{"formula": "WMo5N3", "sg": "#156", "case": "+2% (0001) biaxial strain", "xc": "PET-MAD-S 1.6 (machine-learned potential)", "volume [Å³/atom]": 12.2}
{"formula": "BiS2", "sg": "C2/m", "xc": "LMBJ", "theoretical smallest direct gap [eV]": 2.069}
{"formula": "strontium hexafluoroplumbate", "sg": "#148", "case": "in the unit cell of BaPbF6", "xc": "rev-vdW-DF2", "electron effective mass [m_e]": 0.69}
{"formula": "Ni2AgCu5", "sg": "#12", "case": "[001] axis strained uniaxially by +3%", "xc": "r2SCAN", "lattice constant a [Å]": 16.71, "lattice constant b [Å]": 2.551, "lattice constant c [Å]": 4.548, "density [g/cm³]": 9.347, "mean distance to the nearest neighbour [Å]": 2.492, "shortest distance from Cu to its first shell of neighbours [Å]": 2.463}